DFT results

At the r²SCAN and r²SCAN+rVV10 level, WTe$_{2}$ (#160) shows a wavenumber of the highest-lying longitudinal polar phonon of 246 cm^-1.
At the HSE06 + spin-orbit coupling level, p-type transport in AuYGe (#186) shows an absolute Seebeck coefficient S(T = 300 K) at doping level N = 1e+18 cm⁻³ of -30 uV/K, an absolute Seebeck coefficient S(T = 300 K) at doping level N = 1e+19 cm⁻³ of -29 uV/K and an absolute Seebeck coefficient S(T = 300 K) at doping level N = 1e+20 cm⁻³ of -8 uV/K.